Calculated properties

[DD-PBE0] interstitial O in a-InGaZnO₄ at a reduced density of 5.53 g/cm³, at a site where it rests at charge 0 as a peroxide ion, with O bonded to Zn at 1.89 Å, In at 2.10 Å, and O bonded to Ga at 1.88 Å, Zn at 2.13 Å, Fermi level at the conduction band minimum, against ½O2 (remark: a learned potential made the glass; not checked against measurements, and a related check on crystals missed; a single hole may be bound too weakly; one site in one model): charged-state formation energy (q = -1) = -0.19 eV
[PBEsol ΔSCF on r2SCAN+rVV10 geometries] β-Si3N4(0001) with 6.0 NH2 and 6.0 NH per nm², C atom (in a molecule with no bond to the surface; bonded to 4 C; one of 2 alike) of intact adsorbed 2,2,6,6-tetramethyl-3,5-heptanedione (enol), coverage 0.67 per nm² (remark: its lab check passed, but had no case like this): BE(C 1s) relative to E_vac of the surface prior to adsorption (single-line experimental calibration) = 290.03 eV
[r2SCAN+rVV10] adsorbate-free W(110), surface W atom (bonded to H and 10 W, and to 2 C of the adsorbate; 0.1 Å above the adsorbate-free surface's top heavy atom) beside intact adsorbed (2,4-dimethylpentadienyl)(ethylcyclopentadienyl)ruthenium, surface coverage 0.88 nm⁻² (remark: partly dissociated, with a bond stretched by over 18%): bonded W–H distance = 2.09 Å, W-W bond length (min) = 2.73 Å, largest bond length d(W–W) = 3.17 Å, distance from W to the nearest C atom of the adsorbate = 2.39 Å, maximum bond length r_max(W–C_ads) = 2.52 Å
[HSE06 on r2SCAN+rVV10 geometries] (Sr, Si) co-doped layered hexagonal AlN with 4.17% Sr and 4.17% Si on the cation sites, layers held flat, σ = 0, single SQS configuration, Al₄₄Sr₂Si₂N₄₈ (remark: not checked against measurements): energy difference from the wurtzite phase, E − E_wurtzite = 281.0 meV per formula unit
[LAK on r2SCAN geometries] amorphous phase of In-Ga-Zn-O with 3:2:1 cation stoichiometry, O atom (bonded to 3 In and 1 Zn at 2.03 to 2.22 Å), sample 5, generated by quenching, no defect introduced (remark: such values missed their lab check; a learned potential made the glass): ¹⁷O NMR quadrupolar coupling parameter C_Q = -2.37 MHz
[GGA-PBEsol] nickel disilicide, open step along [11-2] on the (111) surface, C1 (fluorite) structure, no reconstruction, Si-Ni-Si-terminated terraces 13.3 Å wide on vicinal (597), single-height step, third-lowest step-edge energy in PBEsol at mid-point chemical potentials, minimum coordination 4 on Ni, 1 missing Si per step period, mean of the 7-coordinated Ni atoms (neighbours within 2.80 Å): outward displacement from the bulk position normal to the vicinal surface = -0.04 Å, mean signed deviation of bond lengths from their bulk values = -0.9 %, occupied d-band center relative to the Fermi level = -3.30 eV
[r²SCAN] an extra B atom in amorphous Ti37Al27C36, mean over cells, at the highest saddle of the easiest endless path (remark: a learned potential made the glass): dNN of B = 2.07 Å, first-shell coordination number of B = 4.3
[PBEsol on r2SCAN geometries] platinum in place of an tantalum atom in amorphous TaB₂, unweighted average over sites (remark: not checked against measurements; a learned potential made the glass; some hops differ from the host atom's; only 2 sites gave a value; sites were chosen for an easy hop of the host's atom): vacancy binding energy, Eb, with a neighbouring Ta vacancy (positive if attractive) = 0.19 eV, difference in vacancy-mediated diffusion activation energy from Ta self-diffusion, taken as barrier difference less vacancy binding energy = -1.81 eV
[HSE06 on r2SCAN geometries] interstitial Pd in a-SiCN:H with 39 at.% H, charge state -1, EF at midgap, averaged over the lowest-energy site of each cell (remark: not checked against measurements; the glass is a bond-switching model): solution energy (atomic Pd reference) = -0.95 eV
[LDA] halite-structure MgO with 1 Zr plus 2 Li on the Mg sublattice, 16 formula units per cell, stress-free monoclinic Cm phase, most stable ordering found, pseudocubic frame with a ≤ b ≤ c (remark: not checked against measurements; includes local shifts around the defects): average polar displacement of Mg along a = 0.004 Å, mean Mg polar displacement ⟨ub⟩ = 0.000 Å, polar displacement parallel to c averaged over magnesium sites = 0.005 Å, ionic polarization calculated from formal charges = 1.0 μC/cm2
[RPBE//rev-vdW-DF2] RhCl(CO)₂ on the (211) surface of rhodium precovered with 7.5 CO species per nm², simulation cell of 1.07 nm² in the surface plane (remark: the same calculation in rev-vdW-DF2 missed its lab check on clean surfaces): surface binding energy of the adsorbate, Eb (negative if bound) = -0.84 eV
[PBEsol on HSE06 geometries] HfO2 (Pca21), Mg on Hf's site next to Sc on Hf's site, charge 0, spin 1/2, about C1 symmetry (remark: a lower, rearranged state exists; the electron may be partly the host's own): integrated spin density summed over all Hf sites = -0.03 electrons, integrated spin density summed over all Mg sites = 0.00 electrons, integrated spin density summed over all O sites = 1.03 electrons, integrated spin density summed over all Sc sites = 0.00 electrons